Computed values

1. Pb2Te3 (space group C2/c), (10-1) surface: r²SCAN+rVV10 surface formation energy 0.31 J m⁻²
2. TaRhPt (space group No. 62), (0 1 0) surface plane: r²SCAN surface formation energy 2.02 J m⁻²
3. Li$_{10}$Mg$_3$Zn$_7$N$_{10}$ (space group No. 115), (1 0 2) surface plane: r²SCAN (remark: may be polar) surface formation energy 1.25 J m⁻²
4. KNaNb$_2$O$_6$ (space group No. 99), (1 0 0) surface plane: r²SCAN surface formation energy 1.17 J m⁻²
5. ScGa$_2$Al (space group No. 123), (1 1 1) surface plane: r²SCAN surface formation energy 1.00 J m⁻²
6. InAl$_3$N$_4$ (space group No. 31), (2 3 0) surface plane: r²SCAN surface formation energy 2.14 J m⁻²
7. Er2RhSi3 (space group C2221), (011) surface: r²SCAN+rVV10 surface formation energy 1.55 J m⁻²
8. KTaTeO$_6$ (space group No. 74), (0 1 1) surface plane: r²SCAN (remark: may be polar) surface formation energy 1.50 J m⁻²
9. AgBe2AlS4 (space group I-4), (101) surface: r²SCAN surface formation energy 0.84 J m⁻²
10. RhPt6Ge (space group I-42m), (213) surface: r²SCAN surface formation energy 1.65 J m⁻²
11. Pb3Hf2O10 (space group Pbcn), (210) surface: r²SCAN surface formation energy 1.31 J m⁻²
12. Tc$_2$Si (space group No. 139), (0 0 1) surface plane: r²SCAN surface formation energy 2.47 J m⁻²
13. Pd$_3$Au$_8$In (space group No. 156), (10$\bar{1}$3) surface plane: r²SCAN surface formation energy 1.06 J m⁻²
14. ZrIrSi (space group No. 62), (1 0 1) surface plane: PBEsol surface formation energy 2.33 J m⁻²
15. PtRuP$_8$F$_{24}$ (space group No. 35), (3 1 0) surface plane: r²SCAN+rVV10 surface formation energy 0.09 J m⁻²
16. NdNiGa (space group No. 129), (0 0 1) surface plane, no spin: r²SCAN surface formation energy 0.58 J m⁻²
17. MoSiO$_5$ (space group No. 85), (0 0 1) surface plane: r²SCAN+U+rVV10 surface formation energy 0.37 J m⁻²
18. InN (space group No. 58), (1 1 0) surface plane: r²SCAN (remark: perhaps lowered by a distortion) surface formation energy 1.48 J m⁻²
19. W$_2$TeSe$_3$ (space group No. 160), (11$\bar{2}$0) surface plane: r²SCAN+rVV10 surface formation energy 1.16 J m⁻²
20. MnCr2O6 (space group P42/mnm), (101) surface: r²SCAN surface formation energy 1.06 J m⁻²
21. TiTcSi (space group P-62m), (20-21) surface: r²SCAN surface formation energy 2.75 J m⁻²
22. ZrAs2 (space group Pnma), (102) surface: r²SCAN surface formation energy 1.07 J m⁻²
23. Ni$_6$Ge$_2$Si (space group No. 189), (20$\bar{2}$1) surface plane, no spin: r²SCAN surface formation energy 1.89 J m⁻²
24. Ba$_2$Pt (space group No. 62), (0 0 1) surface plane: r²SCAN+rVV10 surface formation energy 0.31 J m⁻²